the gas-phase reaction BiHMe2 → BiMe2 + H was studied in PBE0-D3(BJ), where its interatomic distance from bismuth to the hydrogen atom of the leaving ligand in the reactant equals 1.794 Å, its total Wiberg-Mayer bond order to the dissociating ligand equals 0.96, its reciprocal of the compliance constant of the bond that breaks equals 190 N/m, its q_Bader(LG), reactant (LG = leaving group) equals -0.31 e and its vertical bond dissociation energy, electronic energy only equals 263 kJ mol⁻¹.